Simulation summary

B2NP [No. 31] / DFT-LDA (remark: doubtful: it includes the strain energy of another functional's geometry) / formation energy -0.52 eV/atom
Ru3FeSi4 [No. 229] / GGA-PBEsol (remark: doubtful: the average over energy may be far from the value at the Fermi level itself, and can even change the other way) / density of states within about 0.4 eV of the Fermi level 0.242 states/eV per atom
GaCuSeTe [No. 24] / PET-OMAD-S (machine-learned potential) / highest zone-centre vibration of the computed cell 217.8 cm⁻¹
GaZn2PtBa [No. 107] / GGA-PBEsol / resistivity times mean free path, ρλ (along c) 22.75 10⁻¹⁶ Ω m²
FeCoNi2 [P4/mmm], +2% biaxial strain in the (001) plane / HSE / magnetic moment 1.64 μB/atom
MoVTi2N2 [No. 44], uniaxial strain ∥ [001]: -1% / HSE / theoretical band gap 0.00 eV
Pb3SnSSe3 [No. 160] / PET-OMat-S (machine-learned potential) / elastic constant C44 37.54 GPa / Poisson's ratio (Hill average) 0.287 / longitudinal speed of sound in a polycrystal 3.271 km/s / transverse speed of sound in a polycrystal 1.787 km/s / elastic Debye temperature 193.8 K
Ca3Cd2Cu2As4 [P-3m1] / r²SCAN / lattice constant a 4.263 Å / lattice constant c 15.14 Å / density 5.378 g/cm³ / mean distance to the nearest neighbour 2.692 Å / shortest distance from Cd to its first shell of neighbours 2.653 Å / longest distance from Cd to its first shell of neighbours 3.110 Å